PBEsol with a finer k-mesh on r2SCAN+rVV10 geometries run on a shorted capacitor of polar (Pca21) Hf0.5Zr0.5O2 (001) between O-ended RuO2(100) electrodes, 8 cation planes thick, ordered alloy, rutile RuO2 strained to fit the film, abrupt single-domain model, polarization counted from cubic fluorite, with 1/2 H added for each outermost cation at its top interface, polarized away from the top interface (remark: not checked against measurements; an energy is sensitive to spin; the reference film became distorted at an interface; includes any change in the interface's reconstruction) finished: energy change from the stoichiometric interface (relative to H2 at 0 K, uncorrected) = -1.31 eV per H added